With optB88-vdW//r2SCAN+rVV10, we obtain for the reaction O-H* + Mo(C6H6)2 → O-Mo(C6H6)(C6H6·H)* on a-WO3 surface (4.1 OH nm⁻²) representing the native oxide of tungsten (in-plane cell area 1.46 nm²) (remark: r2SCAN+rVV10 missed its lab check on barriers; a lower path may exist; a spin crossing wasn't calculated; a structure isn't fully relaxed; one patch of a glass that a learned potential made; the path was followed in a higher electronic state) a transition-state energy relative to the separated reactants of -0.45 eV.
Calculations on an O atom (bonded to 3 Ga; 3.01 Å from the defect) at interstitial H (charge -1; as H on metal; nearest metals In at 1.8 Å, In at 2.6 Å, In at 3.2 Å, In at 3.4 Å and Ga at 3.4 Å) in amorphous In-Ga-Zn oxide (In:Ga:Zn = 1:2:1) with DFT (r2SCAN) (remark: such values missed their lab check; a learned potential made the glass; usually not the lowest form at this charge) yield a C_Q(¹⁷O) of 6.00 MHz and an EFG asymmetry parameter η of 0.26.
Calculations on tricarbonyl(trimethylenemethane)ruthenium adsorbed on a full inhibitor layer of bis(dimethylamino)dimethylsilane (bound by SiMe2(NMe2)2 + H* → SiC4H12N* + C2H7N; 3.1 per nm²) on amorphous Ta2O5 with 4.7 OH per nm² (1.27 nm² cell, gas at 10 Pa) with transition-state theory on HSE06-D3(BJ)//r2SCAN+rVV10 (remark: not checked against measurements; one patch of a glass that a learned potential made; the slab has a lower form; with estimated vibrations) yield a log10 θ_mol,eq (fractional, non-reactive) at 250 °C of -10.2.
Calculations on an isolated neutral Ne–V atom pair (spin treatment: unrestricted, state: lowest found) with scalar-relativistic LDA (remark: unlike r2SCAN's) yield a 2M_S at R = 0.15 Å of 1, a 2M_S at R = 1.3 Å of 3 and a 2M_S at R = 1.4 Å of 3.
With ωB97M(2)//PBE0-D3(BJ), we obtain for the gas-phase reaction PH2(NHtBu) → PH2 + NHtBu (remark: not checked against measurements) a bond dissociation enthalpy (BDE) at 298 K of 308.3 kJ mol⁻¹.
Calculations on an O atom (bonded to 3 In and 1 Zn at 2.11 to 2.30 Å) in amorphous indium zinc oxide with an atomic In:Zn ratio of 1:1 (pristine, quenched model 2) with r2SCAN with semicore states (remark: such values missed their lab check; a learned potential made the glass) yield a C_Q(¹⁷O) of 2.62 MHz.
With PBEsol on r2SCAN+rVV10 geometries, we obtain for an unsupported (112) nanosheet comprising 8 cationic layers of t-Hf0.5Zr0.5O2 (P42/nmc) (hkl relative to a 3.6 Å × 3.6 Å × 5.2 Å cell, alternating Hf and Zr cation planes, each surface covered with 3 HF per 37 Å² cell) (remark: not checked against measurements) an E(parent bulk) − E(monoclinic P21/c bulk) of 106.6 meV per cation.
Calculations on an S atom (in C2H5S; bonded to C, and to 3 W of the surface) of the adsorbed product of the step EtSH → SEt* + H* (EtSH dissociates at a bond to H) on adsorbate-free W(110) (adsorbed at a surface density of 0.88 × 10¹⁴ per cm²) with r2SCAN ΔSCF on r2SCAN+rVV10 geometries (remark: not checked against measurements; the product may have lower forms) yield a core-level S 2p3/2 binding-energy shift (relative to S bonded to H and C in gaseous EtSH, after adding the adsorbate-free surface's work function) of -1.37 eV, an initial-state part of the S 2p3/2 shift (relative to S bonded to H and C in gaseous EtSH, after adding the adsorbate-free surface's work function) of 2.30 eV and a final-state (screening) part of the S 2p3/2 shift (relative to S bonded to H and C in gaseous EtSH, after adding the adsorbate-free surface's work function) of -3.67 eV.
With r2SCAN+rVV10, we obtain for zinc blende GaN with Sr on 8.33% of the cation sites and Zr on 8.33% of the cation sites (stress-free, one quasi-random Ga40Sr4Zr4N48 cell) a cell volume normalised by the number of cation sites of 24.48 Å^3.
Calculations on one oxygen atom captured by a single vacancy in Ru in P63/mmc (equilibrium vacancies, 1 bar O2, compound formation excluded) with DFT (r2SCAN) (remark: not checked against measurements) yield a log10 of the oxygen solubility (atoms per host atom) at 100 °C of -23.7, a log10 of the oxygen solubility (atoms per host atom) at 400 °C of -15.1 and a log10 of the oxygen solubility (atoms per host atom) at 800 °C of -11.1.
With DFT (r2SCAN), we obtain for an ordered alloy with Al substituting for 1 of 6 Ga atoms in GaN in P63mc (hexagonal wurtzite, P31m-symmetric Ga5AlN6 cell with no net charge, stretched along [0001], free of lateral and shear stress) a lateral strain ε_lat parallel to [2-1-10] at 13.6% axial extension of -1.3 %, a lateral strain ε_lat parallel to [2-1-10] at 15% axial extension of -1.2 % and a lateral strain ε_lat parallel to [2-1-10] at 17.5% axial extension of -0.8 %.
Calculations on a single Mo adatom on Mo(110) with Au in a quarter of its top layer with RPBE (remark: not checked against measurements; a lower route may have been missed; the adatom is metastable, as it's lower once it enters or rearranges the surface; the added element's arrangement is assumed) yield a lowest hopping diffusion barrier of 1.212 eV and a barrier for replacement of a surface-layer atom by the adatom (exchange process) of 1.232 eV.